Crystal, Space group, System, Method, Result
TiTaO4, I-4m2, +0.8% biaxial strain in the (001) plane, r2SCAN, mean atomic volume 12.6 Å³ per atom
Mg₂BeCd₃Se₆, "P3m1, No. 156", -, PBEsol, elastic tensor component C13 38.75 GPa; elastic tensor component C33 95.05 GPa; elastic tensor component C44 13.67 GPa; ν (Hill average) 0.367; longitudinal acoustic velocity (polycrystalline average) 3.953 km/s; isotropic aggregate V_S 1.809 km/s
Ga₂GeTe, "Aem2, No. 39", -, MACE-MPA-0 (machine-learned potential), mean atomic volume 27.3 Å³ per atom
CaGeO3 wollastonite, P-1, +2.4% biaxial strain in the (001) plane, HSE12s, "calculated direct gap E_g,dir 5.608 eV"